Task: estimate the r²SCAN result for S substituting for F (site 1 of 2) in In2TiF6 [C2/m] (1 in 18).
Answer: maximum site-projected spin moment 0.211 Bohr magnetons

Task: estimate the r2SCAN-L result for neutral oxygen in an interstitial position (O_i) in Co5Se8 [I-4m2, no. 119] (26-atom supercell).
Answer: N(E) within ~0.4 eV of E_F 0.661 states/eV per atom

Task: estimate the r²SCAN result for a (1 1 0) slab of Y4TaN5 [I4, no. 79] (10.5-Å-thick slab).
Answer: WF 2.58 eV

Q: What does AM05 give for sulfur incorporated on the fluorine sublattice (S_F) (2-fold site) in LiTl4F5 [I4/m, no. 87] (substituted fraction x = 1/15) (remark: doubtful: it includes the strain energy of another functional's geometry)?
A: The substitutional energy is 5.34 eV.